formula & space group & system & theory & remark & result \\
\hline
BaZn5 & Cmcm & gallium on the zinc site (site 2 of 3), site fraction 1/20 & DFT (r2SCAN) & - & unit-cell parameter a 10.79 Å; cell length b 8.281 Å; cell parameter along the c axis 5.290 Å; average nearest-neighbor distance at the 8-coordinate dopant site 2.644 Å; volume change per atom 0.244 % \\
(001) AgF4Pd surface & P2_1/c & thickness t = 11.2 Å & HISS+SOC & - & calculated minimum direct band gap 0.710 eV \\
(010) Cd2HgS5Zn2 surface & Cm & thickness t = 7.9 Å & hybrid DFT (HSE06) & - & specific surface energy 0.35 J m⁻² \\
Ag2LaZn & R-3m & neutral zinc-site vacancy, 32-atom supercell, elemental reference states & PET-OMAD-S (machine-learned potential) & - & energy of formation 1.12 eV \\
CoHfRuSc & F-43m & iridium on the cobalt site, site fraction 1/8 & DFT (LDA) & doubtful: it includes the strain energy of another functional's geometry & substitution energy -0.99 eV \\
SnHg3Se4 & I-42m & - & hybrid DFT (HSE06) & - & calculated Eg 0.68 eV \\
SSbTi2 & R3m & - & DFT (r2SCAN) & - & density of states N(E) averaged over approximately EF ± 0.4 eV 0.644 states/eV per atom \\
Ta2O5 & Pmmn & Mn substituting for Ta, 25% Mn & hybrid DFT (HSE06) & - & unit-cell parameter a 3.799 Å; cell length b 12.61 Å; cell parameter along the c axis 3.871 Å; average nearest-neighbor distance at the 6-coordinate dopant site 1.904 Å; volume change per atom -3.766 % \\
Ca2NSrZn & Pmmm & sodium on the strontium site, site fraction 1/6 & DFT (r2SCAN) & - & unit-cell parameter a 4.842 Å; cell length b 4.852 Å; cell parameter along the c axis 5.240 Å; average nearest-neighbor distance at the 2-coordinate dopant site 2.703 Å; volume change per atom -1.251 % \\
P2Sb2Sc5Se & C2/m & - & DFT (r2SCAN) & - & volume 21.8 A^3/atom \\
In2MgO6V & R3 & - & DFT (r2SCAN) & - & unit-cell parameter a 5.271 Å; cell parameter along the c axis 13.94 Å \\
(100) Cl4Cs2I2Pd surface & I4/mmm & thickness t = 4.0 Å & HISS & - & calculated minimum direct band gap 2.745 eV \\
In3GaAsSb3 & R3m & - & SevenNet-l3i5 (machine-learned potential) & - & bulk modulus K 37 GPa \\
HfO6PtSr2 & C2/m & neutral interstitial platinum, 30-atom supercell, elemental reference states & DFT (LDA) & doubtful: it includes the strain energy of another functional's geometry & energy of formation 4.97 eV \\
Pb3S3SeSn & R3m & - & HISS & - & calculated widest gap in the density of states around EF 0.704 eV; calculated HOMO-LUMO energy gap ΔEHL 0.704 eV \\
AsPSb2Sc4 & P2/m & neutral arsenic antisite on the phosphorus site, 32-atom simulation cell & hybrid DFT (HSE06) & - & density of states N(E) averaged over approximately EF ± 0.4 eV 0.136 states/eV per atom \\
PdSbZr & Pnma & neutral palladium-site vacancy, 24-atom simulation cell & DFT (LDA) & - & density of states N(E) averaged over approximately EF ± 0.4 eV 0.536 states/eV per atom \\
AuPd6Sn & P-6m2 & - & DFT (r2SCAN) & - & calculated Eg 0.00 eV \\
Fe6Co & R-3m & neutral C interstitial, 28-atom cell, Co-rich & DFT-PBEsol & - & energy of formation 0.87 eV \\
Pt5WZn4 & P4/mmm & - & r2SCAN+rVV10 & - & volume 14.2 A^3/atom \\
V5Mo & P-3m1 & W substituting for V (site 1 of 3), 1 in 30 & DFT (r2SCAN) & - & substitution energy -0.13 eV \\
Ag2S3Se2Sr2Zr & C2/m & - & SevenNet-0+D3(BJ) (machine-learned potential) & - & polycrystalline shear wave velocity 1.986 km s⁻¹; Debye temperature (elastic) 233.8 K \\
MgTi4N5 & Immm & (001) surface, 22.4 Å film & r2SCAN+rVV10 & - & density of states N(E) averaged over approximately EF ± 0.2 eV 0.367 states/eV per atom \\
Ag8PdZnAl2 & Cm & close pair & hybrid DFT (HSE06) & doubtful: it includes the strain energy of another functional's geometry & binding energy Eb of the defect pair (negative for attraction) -0.054 eV \\
(010) CuNi3Sn3 surface & Cm & thickness t = 8.1 Å & r2SCAN+rVV10 & - & WF 4.58 eV \\
MoRuV & P4/nmm & - & rev-vdW-DF2 & - & density of states N(E) averaged over approximately EF ± 0.2 eV 0.753 states/eV per atom \\
CoF8Zn3 & C2/m & - & LDA+U & - & max. atomic spin moment ms 2.704 μ_B \\
AlCo3Cu4 & P3m1 & - & OFR2 & - & density of states N(E) averaged over approximately EF ± 0.4 eV 0.598 states/eV per atom; spin polarization P close to the Fermi level -45.32 %; max. atomic spin moment ms 1.738 μ_B \\
(11-20) AsInTeZn surface & R3m & thickness t = 8.6 Å & DFT-PBEsol & - & specific surface energy 0.44 J m⁻² \\
Ge2NbSb2Zr & P4mm & neutral niobium antisite on the zirconium site, 24-atom simulation cell & DFT (r2SCAN) & - & average outward displacement of the defect's nearest neighbors -0.036 Å; largest displacement magnitude among host-lattice atoms 0.048 Å \\
(110) InSnSr2 surface & Fm-3m & thickness t = 8.5 Å & DFT (r2SCAN) & - & specific surface energy 0.55 J m⁻² \\
CrPd4 & I4/m & - & hybrid DFT (HSE06) & not the ground state & magnetic moment per atom 0.73 μ_B/atom \\